| crystal | system | method | remark | result |
|---|---|---|---|---|
| Mo(110) (clean surface) | reaction Mo(CO)6 → Mo(CO)6* (between the inhibitors) at a full inhibitor layer of trimethylamine (bound by NMe3 → C3H8N* + ½ H2; 3.3 per nm²), 1.54 nm² slab cell, gas phase at 10 Pa | transition-state theory on rev-vdW-DF2//r²SCAN+rVV10 | not checked against measurements; from a constrained structure, not a true saddle; the top may be a constrained point on the way into the layer; the top may be too high; with estimated vibrations | log10 of the rate constant from the adsorbed state in s⁻¹ at 250 °C 7.2 |
| methyl-functionalized amorphous SiO2 (model of SiOCH) with 2.8 Si-CH3/nm² and 1.4 OH/nm² | reaction O-H* + AlHMe2 → O-AlMe2* + H2 (AlHMe2 = hydridodimethylaluminium) at a full inhibitor layer of (dimethylamino)trimethylsilane (bound by SiMe3(NMe2) + H* → SiC3H9* + C2H7N; 0.7 per nm²), 1.45 nm² slab cell, gas phase at 10 Pa | transition-state theory on optB88-vdW//r²SCAN+rVV10 | not checked against measurements; one patch of a glass that a learned potential made; the slab may have a lower form; with estimated vibrations | lg(r_net / s⁻¹) per site, competing pathways excluded, T = 150 °C -5.5; lg(r_net / s⁻¹) per site, competing pathways excluded, T = 250 °C -4.8; lg(r_net / s⁻¹) per site, competing pathways excluded, T = 350 °C -4.2 |
| bare Cu(111) | H2 adsorbed on a full inhibitor layer of isopropanol (bound by iPrOH → C3H7O* + ½ H2; 3.4 per nm²), 1.48 nm² cell, gas at 10 Pa | transition-state theory on rev-vdW-DF2//r²SCAN+rVV10 | r2SCAN+rVV10 missed its lab check on layers' densities and losses | lg θeq for molecular adsorption at 250 °C, with no reactions considered -8.5 |
| bare TiN(100) | MoCl5 adsorbed on a full inhibitor layer of ethanethiol (bound by EtSH → C2H5S* + ½ H2; 5.0 per nm²), less one molecule per cell,, 1.78 nm² cell | transition-state theory on optB88-vdW//r²SCAN+rVV10 | not checked against measurements; with estimated vibrations | Arrhenius activation energy of molecular desorption at 400 °C 3.23 eV; log10 of the molecular desorption rate constant in s⁻¹ at 250 °C -11.9; log10 of the molecular desorption rate constant in s⁻¹ at 400 °C -4.9; log10 of the molecular desorption rate constant in s⁻¹ at 550 °C -0.5 |
| W(110) (clean surface) | reaction Mo(NMe2)4 → C8H23MoN4* + H* (by C-H scission; Mo(NMe2)4 = tetrakis(dimethylamido)molybdenum) at a full inhibitor layer of butanethiol (bound by BuSH → C4H9S* + ½ H2; 6.1 per nm²), 1.48 nm² slab cell, gas phase at 10 Pa | transition-state theory on r²SCAN+rVV10 | not checked against measurements; from a constrained structure, not a true saddle; with estimated vibrations | Arrhenius Ea of the reaction from the adsorbed state at 250 °C 7.41 eV; log₁₀ of the Arrhenius prefactor for the surface reaction starting from the adsorbed state, in s⁻¹, at 250 °C 8.6; log10 of the rate constant from the adsorbed state in s⁻¹ at 250 °C -62.8; log10 of the fraction of impinging molecules that react at 250 °C -78.1 |
| a-Si3N4 surface bearing 4.3 NH2 groups and 4.3 NH groups per nm² | HfCl4 adsorbed on a full inhibitor layer of (3-aminopropyl)triethoxysilane (bound by APTES → SiC9H22NO3* + H*; 1.7 per nm²), less one molecule per cell,, cell footprint 1.16 nm² | optB88-vdW//r²SCAN+rVV10 | not checked against measurements; one patch of a glass that a learned potential made; the slab has a lower form | ΔE_ads for the molecularly adsorbed state (negative = stable) -2.35 eV |
| Ru(0001) (clean surface) | reaction C6H13S* → C6H13* + S* at a full inhibitor layer of hexanethiol (bound by HexSH → C6H13S* + ½ H2; 5.7 per nm²), cell footprint 1.57 nm² | transition-state theory on r²SCAN+rVV10 | this method missed its lab check on layers' densities and losses; the products may lie far above their lowest places; with estimated vibrations | log10(k_rev/s⁻¹) at 250 °C 9.8 |
| hydroxylated monoclinic HfO2(-111), with 2.3 terminal OH and 2.3 bridging OH per nm² | reaction O-H* + HfCl4 → O-HfCl3* + HCl at a full inhibitor layer of aniline (bound by aniline + OH* → C6H6N* + H2O; 4.6 per nm²), less one molecule per cell,, 1.31 nm² cell, gas at 10 Pa | transition-state theory on ωB97M-V//r²SCAN+rVV10 | not checked against measurements; with estimated vibrations | log10 of the rate constant from the adsorbed state in s⁻¹ at 250 °C 6.2 |